Simulation summary

Sn3SeTe2 in P-3m1, (11-20) surface, 8.7 Å film by DFT (PBEsol) => E_vac − E_CBM 4.05 eV